Calculated properties

[r2SCAN] B32 LiGa: total magnetic moment per atom = 0.0 μB/atom
[r²SCANh] Y2Mo3O12 (space group Pba2): total magnetic moment per atom = 0.0 μB/atom
[PBEsol] rocksalt HfN: total magnetic moment per atom = 0.0 μB/atom
[r2SCAN] VFe14Al (space group Cmmm): total magnetic moment per atom = 2.1 μB/atom
[HSE06] monoclinic Ca2GaSnN (space group P2_1/m): total magnetic moment per atom = 0.0 μB/atom
[HSE06+D3] hexagonal BiTeCl (space group P6_3mc): total magnetic moment per atom = 0.0 μB/atom
[r2SCAN] Cs2AgZn2 (space group R-3m): total magnetic moment per atom = 0.0 μB/atom
[r2SCAN] hexagonal Hf2CdC (space group P6_3/mmc): total magnetic moment per atom = 0.0 μB/atom
[r²SCAN+U] cubic Cu6FeO8 (space group Fm-3m) (remark: the magnetic order is undecided): total magnetic moment per atom = 0.3 μB/atom
[r²SCAN+rVV10] orthorhombic MoP2 (space group Cmc2_1): total magnetic moment per atom = 0.0 μB/atom
[r2SCAN] rhombohedral K2Ba2Pt (space group R-3m): total magnetic moment per atom = 0.0 μB/atom
[r²SCAN+rVV10] μ-Nb6Co7: total magnetic moment per atom = 0.0 μB/atom